Calculated properties

| crystal | space group | system | theory | remark | distance from the vacant site to O (the 4th nearest O) [Å] |
|---|---|---|---|---|---|
| monoclinic ZrO2 | P21/c, #14 | vacant O lattice site, fourfold-coordinated O site, +2 charge state | GGA-PBEsol | a lower structure may have been missed; this charge state may not be the stable one | 2.50 |
| baddeleyite-type HfO2 | - | vacant O lattice site, fourfold-coordinated O site, +2 charge state | r²SCAN | a lower structure may have been missed; this charge state may not be the stable one | 2.47 |